Calculated properties

α-cristobalite SiO2(101) with 4.9 single silanols per nm², band of the O-H stretch of OH bonded to Ta (3 modes per cell) at the reacting site before the step Ta-O-H* + HfCl4 → Ta-O-HfCl3* + HCl (earlier: TaCl5 binds at O-H and loses Cl as HCl, then H2O replaces the grafted group's Cl with OH, releasing HCl (four times)), 1.6 nm² cell by r2SCAN+rVV10 (remark: not checked against measurements) → infrared band strength per cell for out-of-plane polarisation 86 km/mol